1. BaAl4 [I4/mmm]: DFT-PBEsol (remark: without LO-TO splitting) ω_max(Γ) 339 1/cm
2. MoGaAs [I4mm]: PET-OMAD-S (machine-learned potential) (remark: without LO-TO splitting) ω_max(Γ) 246 1/cm